According to r2SCAN meta-GGA, orthorhombic CaGe2O5 has a nearest-neighbour bond length d(Ge–O) of 1.82 Å and a nearest-neighbour bond length d(Ca–O) of 2.32 Å.

At the r2SCAN with HSE06 band edges level, substitutional barium on the potassium site (BaK) in orthorhombic potassium calcium fluoride (Pnma) (remark: further charges may be stable) shows a N_unpaired (q = +1) of 0.00 and a N_unpaired (q = 0) of 1.

According to r2SCAN with HSE06 band edges, substitutional chlorine on the sulfur site (ClS) in Ag3LaP2S8 (C2/c) (8f site at (0.14, 0.25, 0.31)) (remark: further charges may be stable) has a ZPL of the conduction-band-to-defect transition (initial charge state +1) of 1.54 eV, a lattice reorganization energy λ (e⁻ capture, initial q = +1) of 1.10 eV, a mean phonon energy ħω for electron capture at q = +1 of 22 meV, a HR factor S, lower limit (e⁻ capture, charge state +1) of 49.7 and a classical electron capture barrier for charge state +1 of 0.04 eV.

At the r2SCAN+rVV10 with HSE06 band edges level, Sr on Ag's site in CsAg5Te3 (P42/mnm) (site 4g at 0.18 0.82 0, in the growth that favours it most) shows a charge-state +1 formation energy (E_F at the VB maximum) of 1.13 eV and a charge-state 0 formation energy (E_F at the VB maximum) of 1.64 eV.

According to r2SCAN with HSE06 band edges, substitutional aluminum on the zirconium site (AlZr) in NZP-type BaZr4P6O24 (6c site (0, 0, 0.15), most favorable growth conditions for this defect) (remark: further charges may be stable) has a formation energy with the Fermi level at midgap of 0.26 eV.

At the r2SCAN with HSE06 band edges level, substitutional tin on the arsenic site (SnAs) in PtSi3As2 (P1) (on the 1a site, fractional coordinates 0.44, 0.69, 0.31) shows a (-/0) CTL above the VBM of 0.01 eV and a (-/0) CTL below the CBM of 0.75 eV.

According to HSE06 hybrid DFT, the (011) surface plane of C7H3AgN2O6 (P2_1/c) (terminated by O (out of CO2), with O (out of C3O2), N, O, CH, H, CON, C, H, C3O (out of C3O2), CO (out of CO2) and CNH beneath, from the bulk band edges) has an electron affinity (EA) of 5.26 eV.

At the r2SCAN meta-GGA level, F migration by the vacancy mechanism in GeO2 (α-quartz, on O's site, paired with a vacancy of O, charge +1) (remark: this method missed its lab check) shows an E_m (3D) of 3.37 eV.

According to HSE06 hybrid DFT, the (2-1-16) surface plane of IrInSe3 (R-3) (Se-terminated, with Se and In2Ir2Se2 beneath, from the bulk band edges) has an E_vac − E_VBM of 5.71 eV.

According to r2SCAN+rVV10 with HSE06 band edges, the oxygen vacancy (VO) in C6H6NNaO3S (P2_1/c) (defect on 4e at 0.14, 0.7, 0.04, at the chemical potentials of the phases the host would decompose to) has a charge-state 0 formation energy (E_F at the VB maximum) of 0.66 eV.

According to r2SCAN+rVV10, the (010) surface of Ba3NbP3O (Pnma) (ending in Ba over P) has an outward relaxation of surface Ba atoms relative to the slab center of -0.06 Å.

According to r2SCAN+U, RhNiF6 (R-3) has a formation energy from the elements of -1.95 eV atom⁻¹.

At the r2SCAN with HSE06 band edges level, substitutional europium on the strontium site (EuSr) in α-NaFeO2-type HfSrN2 (at the defect's most favorable μ limit) shows a charge-state +2 formation energy (E_F at the VB maximum) of -0.35 eV, a charge-state +1 formation energy (E_F at the VB maximum) of -0.74 eV and a charge-state 0 formation energy (E_F at the VB maximum) of 0.14 eV.

According to r2SCAN with HSE06 band edges, substitutional aluminum on the germanium site (AlGe) in HgAg4Ge2S7 (Cc) (on the 4a site, fractional coordinates 0.35, 0.33, 0.78) has a (0/+) CTL above the VBM of 0.01 eV, a (0/+) CTL below the CBM of 1.61 eV, a (-/0) CTL above the VBM of 0.09 eV and a (-/0) CTL below the CBM of 1.53 eV.

At the r2SCAN with HSE06 band edges level, substitutional magnesium on the erbium site (MgEr) in erbium pyrogermanate (Er2Ge2O7) shows a ZPL of the conduction-band-to-defect transition (initial charge state 0) of 4.11 eV, a lattice reorganization energy λ (e⁻ capture, initial q = 0) of 1.28 eV, a mean phonon energy ħω for electron capture at q = 0 of 59 meV, a HR factor S, lower limit (e⁻ capture, charge state 0) of 21.9, a classical electron capture barrier for charge state 0 of 1.56 eV and a PL band maximum ħω_max for radiative capture of a CBM electron in charge state 0 of 2.83 eV.

At the r2SCAN meta-GGA level, the (011) surface plane of Sn2GaInBa3 (Imm2) (Ba-terminated, with Ba and Sn beneath) shows a work function of 2.35 eV.